We ran r2SCAN+rVV10 on Br/Cu(100) with 15.8 Br atoms nm⁻² adsorbed on the originally clean surface (1.01 nm² slab cell) (remark: a rebuilt layer, which a real surface needn't reach; this method missed its lab check on level shifts) and found that its Φ is 5.56 eV and its work function change relative to the unmodified surface is 0.96 eV.

When atomic I adlayer on Al-terminated Al₃Ta(110) (slab cell with a surface area of 1.4 nm²) is calculated with rev-vdW-DF2, the work function at an adsorbate density of 4.3 nm⁻² is 5.00 eV, the mean net charge per adsorbate from Bader analysis, coverage 4.3 per nm² is -0.68 e, the work function at an adsorbate density of 5.0 nm⁻² is 5.07 eV, the mean net charge per adsorbate from Bader analysis, coverage 5.0 per nm² is -0.67 e, the work function at an adsorbate density of 5.7 nm⁻² is 5.06 eV and the mean net charge per adsorbate from Bader analysis, coverage 5.7 per nm² is -0.65 e.

When Cl/Al(110) with 6.7 Cl atoms nm⁻² adsorbed on the originally clean surface (0.90 nm² slab cell) is calculated with r2SCAN+rVV10 (remark: this method missed its lab check on level shifts), the Φ is 5.15 eV and the work function change relative to the unmodified surface is 0.97 eV.

We ran r2SCAN+rVV10 on bare Ni(111) (0.62 nm² cell) and found that its Φ is 4.94 eV.

We ran rev-vdW-DF2 on atomic H adlayer on Si-terminated CoSi₂(111) (slab cell with a surface area of 1.12 nm²) and found that its work function at an adsorbate density of 0.9 nm⁻² is 5.08 eV, its mean net charge per adsorbate from Bader analysis, coverage 0.9 per nm² is -0.40 e, its work function at an adsorbate density of 2.7 nm⁻² is 4.91 eV, its mean net charge per adsorbate from Bader analysis, coverage 2.7 per nm² is -0.43 e, its work function at an adsorbate density of 5.4 nm⁻² is 4.60 eV and its mean net charge per adsorbate from Bader analysis, coverage 5.4 per nm² is -0.43 e.

We ran RPBE on rescaled r2SCAN geometries on a free-standing (101) slab, 1.78 nm thick, of MoSi₂ (I4/mmm) (18-atomic-layer slab, Si-terminated on both sides, unrelaxed spacing of 0.99 Å to the subsurface Mo layer) (remark: this method missed its lab check on elements' work functions) and found that its work function Φ is 4.89 eV.

When a freestanding 0.81-nm-diameter nanowire oriented along the [110] direction of Rh (Fm3̄m) (10 atoms per unit cell) is calculated with RPBE on rescaled r2SCAN geometries (remark: this method missed its lab check on elements' work functions), the work function Φ is 4.55 eV.

When a layer of adsorbed CO on Si/Ti-terminated C54-phase TiSi₂(131) (lattice parameters a < b < c) (slab cell with a surface area of 1.11 nm²) is calculated with rev-vdW-DF2, the work function at an adsorbate density of 12.7 nm⁻² is 6.23 eV and the mean net charge per adsorbate from Bader analysis, coverage 12.7 per nm² is -0.48 e.